## Ru at the [1-10] Σ19 (116) symmetric tilt grain boundary in bcc Mo, areal solute density 1/0.61 nm⁻²
DFT (PBEsol) results
remark: only its sign in r2SCAN was checked against measurements
Rice-Wang change in work of separation per solute atom, solute left in its as-cleaved position (negative if embrittling): 0.14 eV

## interstitial F in the coincidence interface between Ta-terminated WC-type TaN(0001) and Si-terminated CoSi₂(111), one solute per 0.86 nm² of interface, lattice-matched at 7:12 surface cells with a 10.9° twist, mismatch strain of -2.2% and -2.2% taken up by TaN
DFT (PBEsol) results
remark: the same calculation in r2SCAN missed its lab check; an idealized interface, with no sites tried inside the TaN; the conductor would break within itself first
Rice-Wang change in cleavage work per impurity atom (negative when embrittling), impurity left on the CoSi₂ side of the cleaved interface: -2.17 eV

## Re at the coincidence interface of Mo(110) with Ta-terminated WC-type TaN(0001), one solute atom per 1.05 nm², matched at 15:14 surface cells, rotated by 0.4°, TaN strained by 1.4% and -0.7%
RPBE results
remark: the same calculation in r2SCAN missed its lab check; an idealized interface, with no sites tried inside the TaN
Rice-Wang strengthening energy per solute atom (positive = strengthening, negative = embrittling), solute remaining on the Mo surface: 0.24 eV

## fcc Cu symmetric tilt Σ5 (210)/[001] GB with F solute, areal solute density 1/0.86 nm⁻²
r2SCAN meta-GGA results
remark: only its sign was checked against measurements
Rice-Wang change in work of separation per solute atom, solute left in its as-cleaved position (negative if embrittling): -1.41 eV
ΔW_sep per unit area, no solute redistribution after cleavage: -0.26 J/m²

## B at the (21-31) twin boundary in hcp Ru, areal solute density 1/0.93 nm⁻²
r2SCAN meta-GGA results
remark: only its sign was checked against measurements; the host has moments that may be an artifact
Rice-Wang change in work of separation per solute atom, solute left in its as-cleaved position (negative if embrittling): 0.47 eV
ΔW_sep per unit area, no solute redistribution after cleavage: 0.08 J/m²

## Ag substituting for Ru at the Σ5 (310)[001] symmetric tilt grain boundary in RuAl with the CsCl structure, areal solute density 1/0.84 nm⁻²
r2SCAN meta-GGA results
remark: not checked against measurements
change in ideal work of separation per segregant atom, Rice-Wang thermodynamic model, segregant at its most favourable site on either fracture surface (negative if embrittling): -1.11 eV
work of separation with solute minus that without, per area (solute at the most stable site of either fracture surface): -0.21 J/m²
ΔE_seg,surf vs substitutional site in bulk RuAl, most stable site on either fracture surface, negative if bound: -1.12 eV

## boron solute at the Σ7 CSL symmetric tilt boundary (321)[-111] in fcc rhodium, areal solute density 1/0.81 nm⁻²
r2SCAN meta-GGA results
remark: only its sign was checked against measurements; the host has moments that may be an artifact
change in ideal work of separation per segregant atom, Rice-Wang thermodynamic model, segregant at its most favourable site on either fracture surface (negative if embrittling): 0.13 eV
work of separation with solute minus that without, per area (solute at the most stable site of either fracture surface): 0.03 J/m²

## H interstitial at the coincidence-site-lattice interface between CoAl(110) and Si-terminated 3C-SiC(111), one solute per 0.90 nm² of interface, lattice-matched at 8:11 surface cells with a 12.4° twist, mismatch strain of 3.1% and -3.3% taken up by SiC
r2SCAN meta-GGA results
remark: this method missed its lab check; an idealized interface, with no sites tried inside the SiC; the host has moments that may be an artifact; may not be fully relaxed; the interface was relaxed in a higher electronic state
Rice-Wang change in cleavage work per impurity atom (negative when embrittling), impurity left on the CoAl side of the cleaved interface: -0.53 eV
change in Griffith work of interfacial separation due to the solute, per unit area, solute on the CoAl free surface after cleavage: -0.09 J/m²

## Si at the Σ5 (210)/[001] symmetric tilt GB in body-centred cubic W, areal solute density 1/0.90 nm⁻²
RPBE results
remark: only its sign in r2SCAN was checked against measurements
Rice-Wang change in work of separation per solute atom, solute left in its as-cleaved position (negative if embrittling): -0.42 eV

## interstitial O at the coincidence interface of tetragonal MoSi2(110) with Ti(0001), solute coverage 1 atom per 0.71 nm², 4:9 coincidence cell, 0.1° rotation, Ti strained 2.8% and 2.5%
DFT (PBEsol) results
remark: the same calculation in r2SCAN missed its lab check; an idealized interface, with no sites tried inside the Ti; the conductor would break within itself first
Rice-Wang strengthening energy per solute atom (positive = strengthening, negative = embrittling), solute remaining on the Ti surface: -1.47 eV

## Co at the coincidence interface of Cu(111) with N-terminated WC-type TaN(0001), one solute atom per 0.66 nm², matched at 4:3 surface cells, rotated by 30°, TaN strained by -0.6% and -0.6%
DFT (PBEsol) results
remark: the same calculation in r2SCAN missed its lab check; an idealized interface, with no sites tried inside the TaN; the fracture surfaces are metastable
Rice-Wang strengthening energy per solute atom (positive = strengthening, negative = embrittling), solute remaining on the Cu surface: 0.55 eV

## Co at the Ru(0001)/TiN(111) coincidence interface with N-terminated TiN, one solute per 1.01 nm² of interface, lattice-matched at 16:13 surface cells with a 13.9° twist, mismatch strain of 0.3% and 0.3% taken up by TiN
r2SCAN meta-GGA results
remark: this method missed its lab check; an idealized interface, with no sites tried inside the TiN
Rice-Wang strengthening energy per solute atom (positive = strengthening, negative = embrittling), solute remaining on the Ru surface: 0.19 eV
change in work of separation per area for cleavage that leaves the solute on ruthenium: 0.03 J/m²

## fcc Ir symmetric tilt Σ5 (210)/[001] GB with Al solute, areal solute density 1/0.83 nm⁻²
DFT (PBEsol) results
remark: only its sign in r2SCAN was checked against measurements; the fracture surfaces are metastable
change in ideal work of separation per segregant atom, Rice-Wang thermodynamic model, segregant at its most favourable site on either fracture surface (negative if embrittling): -0.69 eV

## Sb substituting for Si at the coincidence interface of C54 TiSi2(001) with Si-terminated 3C-SiC(111), solute density one per 0.59 nm², 3:7 coincidence cell, 10.7° rotation, SiC strained by 1.6% and 1%, cell setting with a shortest and c longest
r2SCAN meta-GGA results
remark: this method missed its lab check; an idealized interface, with no sites tried inside the SiC; includes a transfer of charge that parted faces wouldn't have
Rice-Wang change in cleavage work per impurity atom (negative when embrittling), impurity left on the SiC side of the cleaved interface: -1.62 eV
change in Griffith work of interfacial separation due to the solute, per unit area, solute on the SiC free surface after cleavage: -0.44 J/m²

## C at the coincidence heterointerface formed by Ta-terminated trigonal Ta₂N(0001) and Cu(111), one solute per 0.72 nm² of interface, lattice-matched at 13:9 surface cells with a 13.9° twist, mismatch strain of -1.2% and -1.2% taken up by Ta₂N
DFT (PBEsol) results
remark: the same calculation in r2SCAN missed its lab check; an idealized interface, with no sites tried inside the Ta2N; the conductor would break within itself first
Rice-Wang change in cleavage work per impurity atom (negative when embrittling), impurity left on the Ta₂N side of the cleaved interface: -0.72 eV

## Si at the Rh/TiN coincidence phase boundary with (111) planes facing each other and N-terminated TiN, one solute per 1.00 nm² of interface, lattice-matched at 16:13 surface cells with a 13.9° twist, mismatch strain of -0.4% and -0.4% taken up by TiN
r2SCAN meta-GGA results
remark: this method missed its lab check; an idealized interface, with no sites tried inside the TiN; the host has moments that may be an artifact
Rice-Wang change in cleavage work per impurity atom (negative when embrittling), impurity left on the TiN side of the cleaved interface: 0.02 eV
change in Griffith work of interfacial separation due to the solute, per unit area, solute on the TiN free surface after cleavage: 0.00 J/m²

## interstitial hydrogen at the (131) twin boundary in C54 TiSi₂, one impurity atom per 0.73 nm², a being the shortest cell edge and c the longest
RPBE results
remark: not checked against measurements
change in ideal work of separation per segregant atom, Rice-Wang thermodynamic model, segregant at its most favourable site on either fracture surface (negative if embrittling): -0.48 eV

## Ti substituting for Ni at the (101) twin boundary in MnP-type NiSi, one solute atom per 1.01 nm²
RPBE results
remark: not checked against measurements; the fracture surfaces are metastable
Rice-Wang change in work of separation per solute atom, solute left in its as-cleaved position (negative if embrittling): -0.68 eV

## B substituting for Si at the coincidence interface of tetragonal WSi2(110) with Si-terminated 3C-SiC(111), one solute per 0.71 nm² of interface, lattice-matched at 4:9 surface cells with a 0.2° twist, mismatch strain of -1.7% and -2.5% taken up by SiC
r2SCAN meta-GGA results
remark: this method missed its lab check; an idealized interface, with no sites tried inside the SiC
Rice-Wang change in cleavage work per impurity atom (negative when embrittling), impurity left on the WSi₂ side of the cleaved interface: -0.08 eV
change in Griffith work of interfacial separation due to the solute, per unit area, solute on the WSi₂ free surface after cleavage: -0.02 J/m²

## Co at the coincidence-lattice interface between Rh(111) and Si-terminated 3C-SiC(111), one solute per 0.75 nm² of interface, lattice-matched at 4:3 surface cells with a 30° twist, mismatch strain of 0.7% and 0.7% taken up by SiC
RPBE results
remark: the same calculation in r2SCAN missed its lab check; an idealized interface, with no sites tried inside the SiC; the conductor would break within itself first
Rice-Wang strengthening energy per solute atom (positive = strengthening, negative = embrittling), solute remaining on the Rh surface: -0.20 eV

## Sn at the coincidence interface of Cu(111) with Ti-terminated TiN(111), one solute atom per 0.66 nm², matched at 4:3 surface cells, rotated by 30°, TiN strained by -2.4% and -2.4%
r2SCAN meta-GGA results
remark: this method missed its lab check; an idealized interface, with no sites tried inside the TiN; the conductor would break within itself first
Rice-Wang change in cleavage work per impurity atom (negative when embrittling), impurity left on the TiN side of the cleaved interface: -1.08 eV
change in Griffith work of interfacial separation due to the solute, per unit area, solute on the TiN free surface after cleavage: -0.26 J/m²

## Mn substituting for Al at the (112)[1-10] symmetric tilt grain boundary in θ-CuAl2, one solute atom per 0.83 nm²
r2SCAN meta-GGA results
remark: not checked against measurements; the fracture surfaces are metastable
Rice-Wang change in work of separation per solute atom, solute left in its as-cleaved position (negative if embrittling): 0.79 eV
ΔW_sep per unit area, no solute redistribution after cleavage: 0.15 J/m²
surface segregation energy from a substitutional site in bulk CuAl₂, solute left at its as-cleaved site (negative if bound): 0.33 eV

## S replacing Si at the coincidence heterointerface of the tetragonal polymorph of WSi₂, (110) face, and the Ti-terminated (111) face of TiN, one solute per 0.71 nm² of interface, lattice-matched at 4:9 surface cells with a 0.2° twist, mismatch strain of 1.2% and 0.4% taken up by TiN
DFT (PBEsol) results
remark: the same calculation in r2SCAN missed its lab check; an idealized interface, with no sites tried inside the TiN; the conductor would break within itself first
Rice-Wang change in cleavage work per impurity atom (negative when embrittling), impurity left on the TiN side of the cleaved interface: -2.30 eV

## substitution of Si by As at the coincidence interface formed by the Si-terminated (111) surface of CoSi₂ and the (0001) surface of Ti, solute coverage 1 atom per 0.86 nm², 7:12 coincidence cell, 10.9° rotation, Ti strained -2.2% and -2.2%
RPBE results
remark: the same calculation in r2SCAN missed its lab check; an idealized interface, with no sites tried inside the Ti; the partner has distorted; the fracture surfaces are metastable; the interface was relaxed in a higher electronic state; the conductor would break within itself first
Rice-Wang change in cleavage work per impurity atom (negative when embrittling), impurity left on the CoSi₂ side of the cleaved interface: -0.79 eV

## boron at the coincidence-lattice interface of molybdenum (110) with the (0001) face of β-phase Si₃N₄, one solute per 1.05 nm² of interface, lattice-matched at 15:2 surface cells with a 19.5° twist, mismatch strain of 3.6% and 1.5% taken up by Si₃N₄
r2SCAN meta-GGA results
remark: this method missed its lab check; an idealized interface, with no sites tried inside the Si3N4; the fracture surfaces are metastable; includes a transfer of charge that parted faces wouldn't have
Rice-Wang change in cleavage work per impurity atom (negative when embrittling), impurity left on the Si₃N₄ side of the cleaved interface: -1.72 eV
change in Griffith work of interfacial separation due to the solute, per unit area, solute on the Si₃N₄ free surface after cleavage: -0.26 J/m²